* Lu2O2ICl [P4mm]: hybrid DFT (HSE06) calculated E_g^dir 4.49 eV
* Cu2CdI4 [I-42m]: HSE06+D3 calculated E_g^dir 2.69 eV, mass per unit volume 5.71 g/cm³, formation energy ΔE_cp relative to the most competing phases 16 meV atom⁻¹